* GaAl3P3Sb (P3m1), neutral point defect V_Ga, 32-atom supercell, referenced to the pure elements: DFT (r2SCAN) (remark: doubtful) energy of formation 3.6 eV